First-principles data

## tungsten nickel boride (W₂NiB₂) in Immm, orthorhombic
r2SCAN results
heat of formation: -0.46 eV per atom

## zirconium sulfide (Zr₅S₄) in I4/m, tetragonal
SOGGA11 results
remark: doubtful: it includes the strain energy of another functional's geometry
heat of formation: -1.40 eV per atom

## MgBrAt in C2/m, monoclinic
optPBE-vdW results
remark: doubtful: it includes the strain energy of another functional's geometry
heat of formation: -1.44 eV per atom

## ordered In₀.₂₅Al₀.₇₅As₀.₅Sb₀.₅ in R3m, rhombohedral
PBEsol results
heat of formation: -0.19 eV per atom